First-principles data

HSE06 run on In2F3 (C2/m) finished: calculated smallest direct gap = 2.872 eV
HSE06 run on Mg3SSe2(001) (Immm), t_film = 11.4 Å finished: calculated smallest direct gap = 2.183 eV
HSE06 run on zinc titanium nitride (ZnTiN2) (Pna21), (010) facet, t_film = 16.2 Å finished: calculated smallest direct gap = 3.385 eV
HSE06+D3(BJ) run on InGeTe (R-3m), 2D form, thickness of 2 layers finished: calculated smallest direct gap = 0.437 eV
HSE06 run on Hg3S2Se(010) (Cc), t_film = 12.7 Å finished: calculated smallest direct gap = 1.111 eV
LDA run on silver chloride (AgCl), (001) surface slab, approximately 8 Å thick, with Rb on the outermost Ag sites (remark: doubtful: the pseudopotential, basis or grid may have caused an error) finished: calculated smallest direct gap = 2.836 eV
r²SCAN run on Pb3SnO6(11-20) (R-3), t_film = 11.9 Å finished: calculated smallest direct gap = 1.163 eV
evGW0@r²SCAN run on CaSn2S5 (Pmmn), 2D form, 1 layer thick finished: calculated smallest direct gap = 3.847 eV